DFT-r2SCAN gives TaCoB (P-62m) a bulk modulus of 286 GPa.
SCAN gives SrScZrAs3 (P2_1/m, #11) a volume of 23.4 Å³/atom.
DFT-r2SCAN gives Y3GaO6 (P2_1/m, #11) a volume of 13.0 Å³/atom.
a learned potential, at 300 K with vibrations, on a structure that the potential relaxed and DFT didn't predicts that Ag3CuTeS (P2_1, #4) has a volume at 300 K with vibrations by a learned potential of 20.03 Å³ per atom.
DFT-r2SCAN gives Sm2Cr2Co15 (R-3m, #166) (remark: 4f levels left out) a calculated band gap of 0.00 eV.
DFT-r2SCAN predicts that FeN (P6_3/mmc, #194) has an energy of formation of -0.03 eV/atom.
r²SCAN+rVV10 gives HfO(NO3)2 (P2_1/m, #11) a net moment of 0.00 μB/atom.
DFT-r2SCAN predicts that the (100) surface of LiBe4In4Al5Si6N20 (Pc) (remark: may be polar) has a surface energy of 2.39 J/m2.